First-principles data

1. ordered Rh5Sn0.5Ge2.5 (Pm): PET-OMAD-S (machine-learned potential) min. optical phonon freq. at Γ (imag. as negative) 63.56 cm-1
2. PtFeCo6 (Cmmm): DFT-PBEsol min. optical phonon freq. at Γ (imag. as negative) 95.07 cm-1
3. Ta3CP (Cmcm): SevenNet-l3i5 (machine-learned potential) min. optical phonon freq. at Γ (imag. as negative) 63.21 cm-1
4. Rb3TcH6 (Fm-3m): AM05 min. optical phonon freq. at Γ (imag. as negative) -312.1 cm-1
5. Hg2PoTe (P4/mmm), +1% uniaxial strain along [110]: DFT (r2SCAN) min. optical phonon freq. at Γ (imag. as negative) 18.82 cm-1
6. Cs2ZnI4 (P21/m): PET-MAD-S 1.6+D3(BJ) (machine-learned potential) min. optical phonon freq. at Γ (imag. as negative) 23.78 cm-1
7. ordered Mg2SI1.5Br0.5 (Cm): PET-OMat-S+D3(BJ) (machine-learned potential) min. optical phonon freq. at Γ (imag. as negative) 51.26 cm-1
8. ordered Hf0.5Zr0.5TiCrRu (P-4m2): SevenNet-l3i5 (machine-learned potential) min. optical phonon freq. at Γ (imag. as negative) 72.74 cm-1